Calculated properties

compound	space group	system	functional	remark	low-frequency dielectric constant	experiment
chalcopyrite GaAgS2	-	initial symmetry: Cc (No. 9)	GGA-PBEsol	doubtful	10.2	static permittivity 8.37 (chalcopyrite)
calcium zinc oxide CaZn3O4	Amm2, no. 38	-	GGA-PBE	doubtful	9.7	-